compound & space group & system & theory & remark & result \\
\hline
Mo1 Se1 Te1 & P6$_{3}$mc, hexagonal & two-dimensional crystal, 1-layer & PBE+D3(BJ) & - & energy of cleavage 0.6 J m-2 \\
TiC & P63/mmc & - & r²SCAN+rVV10 & - & DOS near E$_{F}$ (about ±0.4 eV) 0.120 states/eV per atom \\
Al1 In2 Sb3 & P3m1, trigonal & Cd replacing Al, 1 out of 4 & DFT-PBE & doubtful & cell spin magnetic moment 0.056 Bohr magnetons; maximum local spin moment 0.003 Bohr magnetons \\
Al3 In2 N5 & R$\bar{3}$m, rhombohedral & - & DFT-PBE & - & lattice constant a 3.057 Å; c-axis lattice parameter 37.99 Å \\